Computed values

With PET-MAD-S 1.6 (machine-learned potential), we obtain for FrKF2 (space group R-3m) (remark: without LO-TO splitting) an ω_max(Γ) of 211 1/cm.

Calculations on Mg2ZrO4 (space group Pbam) with DFT-r2SCAN yield an electron effective mass of 1.31 m0.

Calculations on copper(I) tetracyanoborate (space group P-43m) with PBEsol+DMFT yield a maximum PM-phase persistent d-shell moment of 0.006 μ_B and a largest unscreened (instantaneous) d-shell local moment of 0.348 μ_B.

With DFT-HSE06, we obtain for Nb4AsP3 (space group C2) (+0.75% biaxial strain in the (001) plane) a DOS near E_F (about ±0.2 eV) of 0.083 states/eV per atom, an E_strain of 2.547 meV per atom and an average in-plane stress (tensile positive) of 3.321 GPa.

Calculations on NbNS (space group P2_1/c) with DFT-PBEsol yield a formation energy from the elements of -0.91 eV/atom.

With PBEsol+D3(BJ)-ATM, we obtain for NaAlAsH (space group P63mc) (at 3 GPa) a cell volume per atom of 16.4 Å³ per atom.

Calculations on AuLi (space group P2_13) with r²SCAN+SOC yield a cell volume per atom of 15.1 Å³ per atom.

With PET-MAD-S 1.6 (machine-learned potential), we obtain for BaSrCu (space group I4mm) a lowest q = 0 optical phonon frequency ν_opt (minus sign if imaginary) of 46.98 1/cm.

With DFT-HSE06, we obtain for TaZrC (space group P3m1) (on the lattice of HfZrC) (remark: without LO-TO splitting) an ω_max(Γ) of 561 1/cm.

With DFT-HSE06, we obtain for Zr2BC (space group Amm2) a DOS near E_F (about ±0.2 eV) of 0.263 states/eV per atom, a Fermi velocity averaged over the Fermi surface of 5.908 10⁵ m/s, a Voigt–Reuss–Hill shear modulus of 161.7 GPa, an E_Hill of 384.2 GPa, a Poisson's ratio ν_H in the Hill approximation of 0.188 and an isotropic aggregate V_P of 7.874 km s⁻¹.

With DFT-PBEsol, we obtain for LaInSeS (space group Pm) a compression modulus of 62 GPa.

With DFT-HSE06, we obtain for RhAsSe (space group P2_13) a formation energy from the elements of -0.81 eV/atom.